With DFT-r2SCAN, we obtain for Sn at the Σ5 (210)[001] symmetric tilt grain boundary of Ir (fcc) (substituting for Ir, 1.21 solute atoms per nm²) a smallest distance between an tin atom and any iridium atom of 2.83 Å, a Bader charge on the tin solute of 1.05 e and a GB expansion along the plane normal, referenced to the clean GB of 0.06 Å.